DFT results

When the rhodium zinc boride Rh2Zn2B (space group P4/mbm, No. 127) is calculated with r2SCAN meta-GGA, the 4d orbital population per Rh atom (occupied states) is 8.5, the centroid of the occupied Rh 4d PDOS (E_F = 0) is -2.96 eV, the 3d orbital population per Zn atom (occupied states) is 10, the centroid of the occupied Zn 3d PDOS (E_F = 0) is -7.37 eV, the 2p orbital population per B atom (occupied states) is 2.5 and the centroid of the occupied B 2p PDOS (E_F = 0) is -4.08 eV.
When C7H5ClN2O2 (space group P-1, No. 2) is calculated with r²SCAN+rVV10, the 2p orbital population per C atom (occupied states) is 2.4, the mean energy of the filled carbon 2p states measured from the valence band edge is -5.55 eV, the 1s orbital population per H atom (occupied states) is 0.6, the mean energy of the filled hydrogen 1s states measured from the valence band edge is -6.10 eV, the 2p orbital population per O atom (occupied states) is 4.3 and the mean energy of the filled oxygen 2p states measured from the valence band edge is -4.35 eV.
We ran r²SCAN+U+rVV10 on C2H6CoO6 (space group P21/c, No. 14) and found that its 3d orbital population per Co atom (occupied states) is 7.2, its mean energy of the filled cobalt 3d states measured from the valence band edge is -2.05 eV, its 1s orbital population per H atom (occupied states) is 0.5, its mean energy of the filled hydrogen 1s states measured from the valence band edge is -6.84 eV, its 2p orbital population per C atom (occupied states) is 2.0 and its mean energy of the filled carbon 2p states measured from the valence band edge is -6.57 eV.
We ran r2SCAN meta-GGA on the indium phosphide InP3 (space group R-3m, No. 166) and found that its 5s orbital population per In atom (occupied states) is 1.1, its centroid of the occupied In 5s PDOS (E_F = 0) is -5.58 eV, its 5p orbital population per In atom (occupied states) is 1.7, its 3p orbital population per P atom (occupied states) is 3.4 and its centroid of the occupied P 3p PDOS (E_F = 0) is -3.63 eV.
We ran r2SCAN meta-GGA on the iridium platinum copper boride Ir3PtCu2B3 (space group Amm2, No. 38) and found that its 5d orbital population per Ir atom (occupied states) is 7.8, its centroid of the occupied Ir 5d PDOS (E_F = 0) is -3.98 eV, its 5d orbital population per Pt atom (occupied states) is 8.9, its centroid of the occupied Pt 5d PDOS (E_F = 0) is -4.65 eV, its 3d orbital population per Cu atom (occupied states) is 9.8 and its centroid of the occupied Cu 3d PDOS (E_F = 0) is -2.84 eV.
We ran r²SCAN+rVV10 on TaO2Br (space group Cmcm, No. 63) and found that its 5d orbital population per Ta atom (occupied states) is 2.4, its mean energy of the filled tantalum 5d states measured from the valence band edge is -4.49 eV, its 2p orbital population per O atom (occupied states) is 4.8, its mean energy of the filled oxygen 2p states measured from the valence band edge is -3.76 eV, its 4p orbital population per Br atom (occupied states) is 5.3 and its mean energy of the filled bromine 4p states measured from the valence band edge is -1.51 eV.
We ran r²SCAN+rVV10 on La6Os2PtBr3 (space group C2/m) and found that its 5d orbital population per La atom (occupied states) is 2.0, its centroid of the occupied La 5d PDOS (E_F = 0) is -2.27 eV, its 4f orbital population per La atom (occupied states) is 0.2, its centroid of the occupied La 4f PDOS (E_F = 0) is -2.00 eV, its 5d orbital population per Os atom (occupied states) is 7.1 and its centroid of the occupied Os 5d PDOS (E_F = 0) is -1.87 eV.
We ran r2SCAN meta-GGA on Hf6C3ON2 (space group C2/m, No. 12) and found that its 2p orbital population per N atom (occupied states) is 4.2 and its centroid of the occupied N 2p PDOS (E_F = 0) is -5.35 eV.
We ran r²SCAN+rVV10 on the calcium aluminum telluride CaAl2Te4 (space group Cccm, No. 66) and found that its 3p orbital population per Al atom (occupied states) is 1.8, its 5s orbital population per Te atom (occupied states) is 1.7, its mean energy of the filled tellurium 5s states measured from the valence band edge is -10.57 eV, its 5p orbital population per Te atom (occupied states) is 4.6 and its mean energy of the filled tellurium 5p states measured from the valence band edge is -2.06 eV.
When Cs2UI5Br (space group Cm, No. 8) is calculated with r²SCAN+U, the 5p orbital population per Cs atom (occupied states) is 6.0, the mean energy of the filled cesium 5p states measured from the valence band edge is -7.57 eV, the 6d orbital population per U atom (occupied states) is 2.4, the 5f orbital population per U atom (occupied states) is 2.8, the mean energy of the filled uranium 5f states measured from the valence band edge is -0.66 eV and the 5p orbital population per I atom (occupied states) is 5.4.
When the thallium mercury bromide TlHg5Br11 (space group C2/m, No. 12) is calculated with r²SCAN+rVV10, the 6s orbital population per Tl atom (occupied states) is 2.0, the mean energy of the filled thallium 6s states measured from the valence band edge is -3.38 eV, the 6p orbital population per Tl atom (occupied states) is 0.8, the 5d orbital population per Hg atom (occupied states) is 9.9, the mean energy of the filled mercury 5d states measured from the valence band edge is -5.64 eV and the 4p orbital population per Br atom (occupied states) is 5.5.
When the strontium manganese ruthenium oxide Sr6Mn3RuO14 (space group Amm2, No. 38) is calculated with r²SCAN+U, the 3d orbital population per Mn atom (occupied states) is 4.8, the centroid of the occupied Mn 3d PDOS (E_F = 0) is -4.57 eV, the 4d orbital population per Ru atom (occupied states) is 5.6, the centroid of the occupied Ru 4d PDOS (E_F = 0) is -5.16 eV, the 2p orbital population per O atom (occupied states) is 5.1 and the centroid of the occupied O 2p PDOS (E_F = 0) is -3.26 eV.